First-principles data

Calculations on Y3Au4Al2 [Amm2] with r2SCAN yield a hyperbolic window width of 0.00 eV and a ⟨ε_2^inter⟩ (800–2500 nm) of 31.
With r2SCAN, we obtain for Sc3Pt2Zn [P-3m1] a hyperbolic window width of 0.00 eV and a ⟨ε_2^inter⟩ (800–2500 nm) of 30.
With r2SCAN, we obtain for Fe2Ni [P-3m1] a hyperbolic window width of 0.00 eV and a ⟨ε_2^inter⟩ (800–2500 nm) of 22.
Calculations on SrCu3 [P6_3/mmc] with r2SCAN yield a hyperbolic window width of 0.00 eV and a ⟨ε_2^inter⟩ (800–2500 nm) of 37.
With r2SCAN, we obtain for Mg6AgAu5 [Cmmm] a hyperbolic window width of 0.00 eV and a ⟨ε_2^inter⟩ (800–2500 nm) of 27.
With r2SCAN, we obtain for Mg4IrPd3 [P4/mmm] a hyperbolic window width of 0.00 eV and a ⟨ε_2^inter⟩ (800–2500 nm) of 31.
Calculations on SrCu4SbP2 [P4/mmm] with r2SCAN yield a hyperbolic window width of 0.00 eV and a ⟨ε_2^inter⟩ (800–2500 nm) of 28.
Calculations on Sr3CaZn8 [R3m] with r2SCAN yield a hyperbolic window width of 0.00 eV and a ⟨ε_2^inter⟩ (800–2500 nm) of 41.